SOGGA11 gives Ag5Si in P-62m, hexagonal a computed bandgap of 0.00 eV. LDA gives Sr4SbTe2Cl in I4/mmm a reciprocal of the direction-averaged inverse hole effective mass of 0.431 m₀.